Simulation summary

InGaZnO4 (amorphous, quench rate = 3 K/ps), O atom (of a hydroxyl; neighbours Ga at 2.03 Å (which has 5 O), In at 2.26 Å (6 O), Zn at 2.38 Å (5 O); H at 0.968 Å; 0.97 Å from the defect) at interstitial H (charge +1; as a hydroxyl; nearest metals Ga at 2.5 Å, Zn at 2.7 Å, Zn at 2.7 Å, In at 2.8 Å and Zn at 2.8 Å) / LAK on r2SCAN geometries (remark: such values missed their lab check; a learned potential made the glass) / quadrupole coupling C_Q of ¹⁷O: -7.45 MHz / field-gradient asymmetry η: 0.16